* GaN, platinum interstitial defect, charge +3, spin 1/2, about C1 symmetry, nucleus: Pt with 6 N at 2.05 to 2.40 Å and 4 Ga at 2.40 to 2.71 Å, part of the defect and with the most spin: r²SCAN on HSE06 geometries (remark: transition-metal guests' couplings missed their lab check; this charge is never the stable one; much of the isotropic part may be the PAW potential's error; the orbital term is left out, and may be large; in a test radical the isotropic part was over 25% off the all-electron value) ¹⁹⁵Pt isotropic hyperfine constant 415 MHz